Formula & Case & Functional & Remark & Mean bond length of F bound to 2 cations (at the surface) [Å] & Mean Bader charge of F bound to 2 cations (at the surface) [e] & Mean bond length of F bound to 4 cations (at the surface) [Å] & Mean Bader charge of F bound to 4 cations (at the surface) [e] & Mean bond length of O bound to 3 cations (at the surface) [Å] & Mean Bader charge of O bound to 3 cations (at the surface) [e] \\
\hline
free-standing (10-11) film of 6 cation layers cut from hexagonal (P-3m1) La$_2$O$_3$ & indexing cell 3.9 × 3.9 × 6.1 Å, surface cell 2×1, HF coverage per face: 3 per 55 Å² & r2SCAN+rVV10 & not checked against measurements & 2.42 & -0.82 & 2.63 & -0.84 & 2.28 & -1.32 \\